| Crystal | Space group | Case | Theory | Result |
|---|---|---|---|---|
| Hf2GeS4Se2 | Cm | uniaxial strain ε = -0.5% along [010] | HSE06+D3(BJ) | calculated smallest valence-to-conduction band gap at the same k-point 1.203 eV; E(ε) − E(0) 0.233 meV/atom; uniaxial stress (tension positive) -0.696 GPa |
| Ba2CuAgCd2S5 | Cm | (001) in-plane biaxial strain of +2.25% | TASK | calculated smallest valence-to-conduction band gap at the same k-point 1.798 eV |
| LiCaAs | P-6m2 | - | LDA (VWN)+SOC | calculated smallest valence-to-conduction band gap at the same k-point 0.970 eV |
| ZrSi3C4 | R3m | - | optB88-vdW | calculated smallest valence-to-conduction band gap at the same k-point 1.050 eV |